Calculated properties

Within r²SCAN, tetragonal Ba2Lu2O5 (space group No. 123) is found to have a V/N of 17.2 Å^3/atom.